DFT results

## GaN (No. 186), N recoil, WZ, 4 bonds to Ga, 192-atom cell, 0 K, knock-on ≈3° off [10$\bar{1}$0], 59° from head-on with a bonded atom, impact parameter b = 0.5 Å to Ga 3.7 Å ahead, E$_{PKA}$ = 20.6 eV, single run
r2SCAN molecular dynamics results
kinetic energy of the primary knock-on atom at 292.6 fs: 0.10 eV
kinetic energy of the primary knock-on atom at 439.21 fs: 0.03 eV

## WSe$_{2}$, W recoil, 2H, PKA with 6 Se neighbours, 150 atoms, T = 0 K, r2SCAN+rVV10 lattice, direction [1 -0.71 -0.29 -0.73], 24° from the closest bond vector, passing 1.0 Å from the Se atom 2.3 Å ahead, one run with E$_{PKA}$ = 27.1 eV
r2SCAN molecular dynamics results
kinetic energy of the primary knock-on atom at 1062.2 fs: 0.57 eV

## ZnGaInO$_{4}$, O recoil, layered structure with Ga/Zn ordering, lattice parameters b < a < c, bonded to 1 Ga and 3 In, 182-atom cell, 0 K, knock-on direction [-1 0.49 -0.37], 60° away from the nearest bond direction, path passing 0.8 Å from the Zn atom 3.7 Å ahead, one trajectory after a 20.6 eV recoil
r2SCAN molecular dynamics results
remark: may be off, as a trajectory didn't conserve energy well
kinetic energy of the primary knock-on atom at 28.47 fs: 4.59 eV
kinetic energy of the primary knock-on atom at 41.26 fs: 1.15 eV
kinetic energy of the primary knock-on atom at 63.08 fs: 0.75 eV
kinetic energy of the primary knock-on atom at 92.71 fs: 0.09 eV
kinetic energy of the primary knock-on atom at 139.7 fs: 0.15 eV
kinetic energy of the primary knock-on atom at 209.96 fs: 0.00 eV

## Si$_{2}$N$_{2}$O, O recoil, sinoite (c < b < a), bonded to 2 Si, 200-atom model, 0 K, kick ~3° from [010], 74° from aiming at a bonded neighbour, trajectory line 1.6 Å from the Si atom 0.4 Å ahead, 18.8 eV knock-on, one trajectory
r2SCAN molecular dynamics results
kinetic energy of the primary knock-on atom at 2.99 fs: 18.17 eV
kinetic energy of the primary knock-on atom at 3.74 fs: 17.85 eV
kinetic energy of the primary knock-on atom at 6 fs: 16.43 eV
kinetic energy of the primary knock-on atom at 8.33 fs: 14.13 eV
kinetic energy of the primary knock-on atom at 12.53 fs: 9.32 eV
kinetic energy of the primary knock-on atom at 18.79 fs: 5.66 eV